With DFT (PBE), we obtain for O substituting for N in rock-salt TiN [Fm-3m] (6.25% O) a lattice constant a of 4.253 Å, a mean distance from the doped site to its 6 nearest neighbours of 2.230 Å and a change in volume per atom of 0.379 %.